Computed values

crystal & symmetry & case & method & remark & result \\
\hline
Ru & P6$_{3}$/mmc & complex of an interstitial C atom and a substitutional S_Ru defect, 96-site supercell, 1.77 Å apart, sharing no host neighbours, C beside 4 Ru & DFT (r2SCAN) & not checked against measurements; the interaction reaches far, so further shells and periodic images may matter & E$_{bind}$ (> 0 attractive, < 0 repulsive) 0.586 eV \\
one vanadium atom on an unsupported 1H-WSe$_{2}$ monolayer with two neighbouring selenium vacancies on the upper side & - & - & RPBE on r2SCAN+rVV10 geometries & the same calculation in r2SCAN+rVV10 missed its lab check & E$_{b}$ at the lowest-energy site, relative to the free atom (positive = bound) 3.74 eV; energy at the top of the pass-through barrier, relative to the atom far from the sheet -1.02 eV; ΔE at the most stable site, relative to an adatom on the defect-free sheet -2.58 eV; saddle-point energy for permeation through the sheet, relative to an adatom on the pristine sheet 0.13 eV \\
Mo & Im$\bar{3}$m & W_Mo + H_i defect complex, 108-site supercell, 2.88 Å apart, sharing 2 host neighbours, H beside 4 Mo & RPBE on rescaled r2SCAN geometries & not checked against measurements & E$_{bind}$ (> 0 attractive, < 0 repulsive) -0.014 eV \\
graphene (free-standing) with a divacancy whose 4 rim atoms are O instead of C, plus one F atom & - & - & RPBE-D3(0) on r2SCAN+rVV10 geometries & barely checked against measurements & binding energy E$_{b}$ at the lowest-energy site (with respect to the isolated atom, positive for binding) 2.97 eV; formation energy at the deepest site with ½ F$_{2}$ as reference -2.00 eV; ΔE vs a pristine-sheet adatom (deepest site) -1.44 eV \\
Cs/1H-WSe$_{2}$ free-standing monolayer with a four-Se vacancy cluster made of two adjacent empty columns (one Cs atom) & - & - & rev-vdW-DF2 on r2SCAN+rVV10 geometries & the same calculation in r2SCAN+rVV10 missed its lab check & E$_{b}$ at the lowest-energy site, relative to the free atom (positive = bound) 2.59 eV; energy at the top of the pass-through barrier, relative to the atom far from the sheet 1.00 eV; ΔE at the most stable site, relative to an adatom on the defect-free sheet -1.47 eV; saddle-point energy for permeation through the sheet, relative to an adatom on the pristine sheet 2.12 eV \\
Co & Fm-3m & Mn-O pair (Mn on Co's site and interstitial O), 108-site supercell, 1.84 Å apart, sharing 3 host neighbours, O beside 3 Co & DFT (r2SCAN) & not checked against measurements; r2SCAN overstates cobalt's moment & E$_{bind}$ (> 0 attractive, < 0 repulsive) -0.851 eV \\
isolated Ta atom on suspended single-layer h-BN containing a V_B, strained 2% biaxially in tension & - & - & r2SCAN+rVV10 & this method missed its lab check & E$_{b}$ at the lowest-energy site, relative to the free atom (positive = bound) 11.91 eV; energy at the top of the pass-through barrier, relative to the atom far from the sheet -11.23 eV; adsorption energy at the most stable site relative to bulk Ta, negative if more stable than the bulk -3.61 eV; relative energy of the pass-through transition state (zero: Ta atom in its bulk) -2.93 eV; ΔE at the most stable site, relative to an adatom on the defect-free sheet -11.00 eV; saddle-point energy for permeation through the sheet, relative to an adatom on the pristine sheet -10.32 eV \\
one lead atom on an unsupported 1T-SnS$_{2}$ monolayer with two sulfur vacancies, one on each side, at the closest possible distance & - & - & r2SCAN+rVV10 & this method missed its lab check & E$_{b}$ at the lowest-energy site, relative to the free atom (positive = bound) 3.37 eV; energy at the top of the pass-through barrier, relative to the atom far from the sheet -1.31 eV; adsorption energy at the most stable site relative to bulk Pb, negative if more stable than the bulk -0.27 eV; relative energy of the pass-through transition state (zero: Pb atom in its bulk) 1.79 eV; ΔE at the most stable site, relative to an adatom on the defect-free sheet -1.14 eV; saddle-point energy for permeation through the sheet, relative to an adatom on the pristine sheet 0.92 eV \\
Al & Fm$\bar{3}$m & Ru_Al + O_i defect complex, 108-site supercell, 4.35 Å apart, sharing 1 host neighbour, O beside 4 Al & PBEsol on rescaled r2SCAN geometries & not checked against measurements; may not be converged with the k-mesh & E$_{bind}$ (> 0 attractive, < 0 repulsive) -0.008 eV \\
V/1T-HfSe$_{2}$ monolayer with one upper-face Se monovacancy (one V atom, no substrate) & - & - & rev-vdW-DF2 on r2SCAN+rVV10 geometries & the same calculation in r2SCAN+rVV10 missed its lab check & E$_{b}$ at the lowest-energy site, relative to the free atom (positive = bound) 3.92 eV; ΔE at the most stable site, relative to an adatom on the defect-free sheet -0.33 eV \\
one zirconium atom on an unsupported 1T-PtS$_{2}$ monolayer with two sulfur vacancies, one on each side, at the closest possible distance & - & - & rev-vdW-DF2 on r2SCAN+rVV10 geometries & the same calculation in r2SCAN+rVV10 missed its lab check; the empty opening is metastable; a lower state that displaces an atom of the sheet isn't counted & E$_{b}$ at the lowest-energy site, relative to the free atom (positive = bound) 7.37 eV; ΔE at the most stable site, relative to an adatom on the defect-free sheet -1.65 eV \\
Cu & Fm$\bar{3}$m & Mn_Cu–F_Cu defect pair, 108-site supercell, 4.00 Å apart, on lattice sites 3.57 Å apart, sharing no host neighbours & DFT (r2SCAN) & this method missed its lab check on indium's pairs in Cu and Ag & E$_{bind}$ (> 0 attractive, < 0 repulsive) -0.024 eV \\